Crystal, Case, Theory, Remark, Result
"loss of one O atom from adsorbed RuO(C6H6) to the Ru(10-15) surface, leaving Ru(C6H6)* and O*", -, rev-vdW-DF2, this method puts whole depositions too far uphill; a bond is so stretched that an adsorbate may be little more than its pieces, reaction energy (each species adsorbed separately) -0.56 eV
clean Mo(110), "reaction Hf(MeCp)2Me(OMe) → Hf(MeCp)2Me* + OMe* (Hf(MeCp)2Me(OMe) = methoxo(methyl)bis(methylcyclopentadienyl)hafnium), supercell area of 1.12 nm²", RPBE//r2SCAN+rVV10, not checked against measurements; other bonds change too, "reaction energy (from the separated reactants to the adsorbed products, with the surface annealed) 0.44 eV"